Calculated properties

| Crystal | Symmetry | Method | Average volume per atom [Å³/atom] |
|---|---|---|---|
| MgZnO2 | Cm | DFT (PBEsol) | 11.9 |